Simulation summary

Crystal	Space group	System	Theory	Remark	Result
La₄Sb₃O₄	C2	neutral Sb vacancy defect (8-fold site), 33-atom cell, from the pure elements	r²SCAN	-	defect formation energy 0.50 eV
MnFe3	I4/mmm	(100) surface, 6.9 Å film	HSE	-	density of states within about 0.2 eV of the Fermi energy 0.343 states/eV per atom; spin polarisation near the Fermi level -35.13 %; maximum local spin moment 4.031 Bohr magnetons
BaRhPd₂Ga₄	R-3m	(11-20) facet, 4.2 Å film	HSE	-	calculated Eg 0.00 eV
Sc₄ZrN₄	I4/m	In substituting for Sc, 1 in 16	r²SCAN+SOC	-	density of states within about 0.4 eV of the Fermi energy 0.345 states/eV per atom
CsKSiH₆	F-43m	(110) facet, 11.4 Å film	MS-B86bl	-	ionization potential (IP) 4.30 eV
Y₃GaSe₂	Immm	(010) facet, 11.5 Å film	r²SCAN	-	surface energy σ 0.72 J/m2
Pd2Cu3Ga8	Cmmm	-	r²SCAN+SOC	-	density of states within about 0.4 eV of the Fermi energy 0.299 states/eV per atom
Sc₃ZrPd₂	P4/mmm	(101) facet, 12.6 Å film	v2-sregTM	doubtful	density of states within about 0.2 eV of the Fermi energy 1.055 states/eV per atom